First-principles data

With r2SCAN+SOC, we obtain for selenium-site tellurium (next to 1 Au and 3 Ni) in AuNi5Se8 (I-4m2) (1 in 16) a density of states within about 0.4 eV of the Fermi level of 0.600 states/eV per atom.

Calculations on Hf2Pd3In (P-3m1) with r2SCAN+rVV10 yield a volume of 17.7 Å³/atom.

With HISS, we obtain for Ga2Al3 (R-3m) a density of states within about 0.2 eV of the Fermi level of 0.326 states/eV per atom.

With GGA-PBEsol, we obtain for the (11-20) surface plane of Ta3VN4 (P-6m2) (4.3 Å film) a work function of 4.08 eV.

With r²SCAN, we obtain for Mg2Mo3O8 (P63mc) (remark: doubtful: a label or description may not fit the structure that was computed) a formation energy of -2.37 eV/atom.

With TM, we obtain for the (001) surface of BaNCOI (Pnma) (11.8 Å film) (remark: doubtful: the result may have an error that comes from the set-up or the analysis) an electron affinity of 1.85 eV.

Calculations on Gd2Ni8SiGe (Immm) with GGA-PBEsol yield an energy of mixing from GdNi4Si and GdNi4Ge in the Cmmm structure of -0.037 meV/atom, a Poisson's ratio (Hill average) of 0.306, a longitudinal speed of sound in a polycrystal of 5.375 km/s, a transverse speed of sound in a polycrystal of 2.841 km/s and an elastic Debye temperature of 397.7 K.

With rev-vdW-DF2, we obtain for tellurium-site bromine in Pt2Se3Te (P2/m) (1 in 4) (remark: doubtful: it includes the strain energy of another functional's geometry) a substitution energy of 0.14 eV.

Calculations on the (001) surface of Au6Ag2In (C2/m) (8.2 Å film) with r2SCAN+SOC (remark: doubtful: it includes the strain energy of another functional's geometry) yield a surface energy of 1.15 J/m2.

Calculations on In3Ga2AsNSb3 (P1) with r²SCAN yield a density of 5.884 g/cm³, a mean distance to the nearest neighbour of 2.341 Å, a lattice constant a of 5.999 Å, a lattice constant b of 7.267 Å, a lattice constant c of 7.284 Å and a mean distance from N to its nearest neighbour of 1.965 Å.

Calculations on the (11-20) surface of RuRhCoAl (P3m1) (6.8 Å film) with r²SCAN yield a mean distance to the nearest neighbour of 2.461 Å, a distance between the film's outermost nuclei of 5.759 Å and a shortest distance between two atoms of 2.348 Å.

With HSEsol, we obtain for Ir substituting for Pt in Pt2PdAl (P4/mbm) (1 in 16) a density of states within about 0.4 eV of the Fermi level of 0.355 states/eV per atom.

With SevenNet-0 (machine-learned potential), we obtain for RuIr8 (I4/mmm) (remark: without LO-TO splitting) a highest zone-center phonon frequency of 153 cm-1.

Calculations on scandium pyrogermanate (P21/c) with SevenNet-0 (machine-learned potential) yield a volume of 12.7 Å³/atom.

Calculations on B substituting for N (site 1 of 6) in Hf3Zr4CN6 (P1) (1 in 12) with HSE yield a density of states within about 0.4 eV of the Fermi level of 0.238 states/eV per atom.

With N12, we obtain for zirconium disulfide (R-3m) a hole mass (harmonic mean over directions) of 1.008 m_e.

With rVV10, we obtain for ZrSn2Se6 (R-3) (remark: doubtful: it relaxed to a cell whose proportions differ from the given one's by over 8%) a lowest optical phonon at the zone centre (negative if imaginary) of -26.34 cm⁻¹.

With r²SCAN, we obtain for S substituting for I (site 2 of 2) in InSnI3 (Cmcm) (1 in 18) (remark: doubtful) a theoretical widest gap near the Fermi level of 0.890 eV.

Calculations on Zn8SSe7 (R3m) with HSE yield a lattice constant a of 4.008 Å and a lattice constant c of 78.50 Å.

Calculations on a (110) surface slab of Ti4RhAg (about 8 Å thick, with Au for the outermost Rh) with HSE yield a work function of 4.05 eV.

With HSE, we obtain for the (001) surface of VPd (P4/nmm) (5.9 Å film) (remark: doubtful: it includes the strain energy of another functional's geometry) a surface energy of 1.68 J/m2.

Calculations on gallium-site magnesium in IGZO (R3m) (1 in 4) with vdW-DF2 yield a net spin moment of the cell of 0.992 μB and a largest spin moment on one atom of 0.143 μB.

With PBEsol+DMFT, we obtain for Zr2TaNbGe2 (Immm) a theoretical band gap of 0.00 eV.

As measured, bulk YIrSi (Pnma) has a band gap of 0 eV (a metal, no gap). With HSEsol, we obtain for the (010) surface plane of YIrSi (Pnma) (8.4 Å film) a theoretical band gap of 0.00 eV.

Calculations on a (100) film of Mg4PdAl (about 10 Å thick, with In for the outermost Mg) with r²SCAN yield a density of states within about 0.2 eV of the Fermi level of 0.370 states/eV per atom.

With r2SCAN+D3(BJ), we obtain for PtTa2S6 (C2/m) a volume of 19.3 Å³/atom.

With MACE-MPA-0 (machine-learned potential), we obtain for potassium chromium disulfide (P-3m1) a formation energy of -0.92 eV/atom.

Calculations on a neutral native rhodium interstitial in La6RuIr2Rh (R3) (30-atom cell) with TASK yield a density of states within about 0.4 eV of the Fermi level of 0.449 states/eV per atom.

As measured, bulk AgInSe2 (I-42d) has a band gap of 1.18 eV. With HSE, we obtain for the (110) surface of chalcopyrite AgInSe2 (I-42d) (4.3 Å film) a theoretical smallest direct gap of 2.890 eV.

Calculations on RbCdBiBr2Cl4 (C2) with HSE yield a formation energy of -1.30 eV/atom.

Calculations on a neutral zinc vacancy in YPt2Zn (P4/mmm) (32-atom cell) with r²SCAN yield a density of states within about 0.4 eV of the Fermi level of 0.221 states/eV per atom.

With r2SCAN+D4, we obtain for a neutral Bi-on-I antisite in a sheet of Bi2O2BrI (24-atom cell) (remark: doubtful) an electron affinity of 5.41 eV.